formula	method	computed minimum direct band gap [eV]	experimental value
wurtzite AlSb	PBE	0.940	AlSb (F-43m): smallest direct gap 2.15 eV